Task: estimate the r²SCAN result for Si6Sn5Ge (Cm) (remark: doubtful: it includes the strain energy of another functional's geometry).
Answer: energy of mixing from SiGe and SiSn in the Cm structure -7.924 meV/atom

Q: What does GGA-PBE give for Si3Sn2Ge (Cm, No. 8)?
A: The energy of mixing from SiGe and SiSn in the Cm structure is 3.131 meV/atom.